Formula & Symmetry & System & Method & Remark & Formation energy [eV] \\
\hline
Hf$_{7}$ZrN$_{8}$ & P$\bar{1}$ & V$_{\mathrm{Hf}}^{×}$ (site 4 of 4), 32-atom supercell, referenced to the pure elements & DFT-PBEsol & - & 2.29 \\
MoCoGa & I4mm & Mo$_{\mathrm{Ga}}^{×}$, 27-atom supercell, referenced to the pure elements & DFT-r2SCAN & doubtful & 0.80 \\
Al2MnWO8 & Cmmm & neutral Al-on-W antisite, 48-atom cell, from the pure elements & DFT-r2SCAN & doubtful & 3.26 \\
Mg$_{3}$La$_{3}$AuIn$_{2}$ & P31m & Mg$_{\mathrm{In}}^{×}$, 27-atom supercell, referenced to the pure elements & AM05 & doubtful: it includes the strain energy of another functional's geometry & 1.29 \\